| Crystal | Symmetry | Case | Method | Remark | Result |
|---|---|---|---|---|---|
| W3MoTe8 | #6 | neutral point defect V_{Te} (site 8 of 8), 24-atom simulation cell | optB88-vdW | - | density of states within about 0.4 eV of the Fermi level 0.358 states/eV per atom |
| Cs3RbF4 | #221 | neutral point defect V_{F} (next to 4 Cs and 2 Rb), relative to the pure elements, supercell of 32 atoms | r2SCAN meta-GGA | - | defect formation energy 6.24 eV |
| chalcopyrite copper gallium sulfide | - | point defect Hg_{Cu}, 1/8 substitution | r2SCAN+rVV10 | - | substitution energy 2.40 eV |
| CaMnSn (100) surface | #129 | film thickness 11.1 Å | DFT (PBEsol) | not the ground state | net moment 1.23 μB per atom |
| IrPt2PdSi4 | #6 | neutral point defect Ir_{Pt} (next to 2 Pd, 2 Pt and 6 Si), 32-atom simulation cell | DFT (PBE) | - | mean outward shift of the defect site's first shell of neighbours -0.021 Å; largest shift of a host atom 0.061 Å |
| Ba2S3 (110) surface | #109 | film thickness 6.5 Å | DFT (PBE) | - | ionization potential 3.98 eV |
| TiNbCo4 | #216 | point defect Hf_{Nb}, 1/4 substitution | DFT (PBEsol) | doubtful | net spin moment of the cell 4.447 μB; largest spin moment on one atom 0.313 μB |
| NiPt (10-10) surface | #166 | film thickness 5.5 Å | DFT (PBE) | - | mean distance to the nearest neighbour 2.535 Å; distance between the film's outermost nuclei 4.638 Å; shortest distance between two atoms 2.461 Å |